First-principles data

SnC2O4 (C2/c), -0.5% biaxial strain in the (001) plane
functional: rev-vdW-DF2
volume: 13 Å³/atom

Mg2C (Fm-3m)
functional: vdW-DF-cx
volume: 14 Å³/atom